aqueous species MoF(H$_2$O)$_5$²⁺, octahedral quartet, three unpaired electrons
functional: ωB97M-V/SMD//B3LYP-D4 with no outer waters
Wiberg bond order from Mo to F: 0.59
lowest Wiberg bond order from Mo to water: 0.31
highest Wiberg bond order from Mo to water: 0.35

gaseous BiCl, name: bismuth monochloride
functional: ωB97X-D3(BJ)
Hirshfeld charge on the Bi atom: 0.24 e
Hirshfeld charge on the Cl atom: -0.24 e
Hirshfeld spin population on the Bi atom: 1.86
Hirshfeld spin population on the Cl atom: 0.14

amorphous SiO2 with 4.1 OH per nm², reaction O-H* + Hf(NMe2)4 → O-Hf(NMe2)3* + HNMe2 (Hf(NMe2)4 = tetrakis(dimethylamido)hafnium) at a full inhibitor layer of butanoic acid (bound by nPrCOOH + OH* → C4H7O2* + H2O; 3.4 per nm²), 1.45 nm² cell
functional: HSE06-D3(BJ)//r2SCAN+rVV10
remark: not checked against measurements; an unconfirmed saddle; one patch of a glass that a learned potential made; the slab has a lower form
transition-state energy (relative to the separated reactants): 0.55 eV
activation barrier (from the adsorbed state): 1.39 eV

W$_2$C (ditungsten carbide) [P-31m, no. 162], Ru substitutional on C (Ru$_\text{C}$), lowest-energy inequivalent site
functional: r2SCAN
Bader charge of Ru: -0.87 e
magnetic moment of Ru: 0.0 μB
relaxation volume: 13.4 Å³
shortest Ru-W distance: 2.30 Å